Calculated properties

Calculations on nitrogen on the oxygen site near the interface of SiO2 on polar-face GaN (5.8 Å into the amorphous SiO2 from interface 1, the Ga face, (0001), of GaN against SiO2, at a site bonded to 2 Si) with HISS (remark: one site in one model; the same calculation in HSE06 missed its lab check) yield an E_t − E_v (+1/0), GaN of 0.82 eV and an E_t − E_v (0/-1), GaN of 3.18 eV.
With HSE06, we obtain for a V_O–2H complex near the Al2O3/GaN(0001) interface (2.7 Å into the amorphous Al2O3 from interface 1, the Ga face, (0001), of GaN against Al2O3) (remark: one site in one model; the passivant doesn't stay bonded at the defect; includes a wider rearrangement of the stack; this method missed its lab check) an E_t − E_v (+4/+2), GaN of 1.32 eV.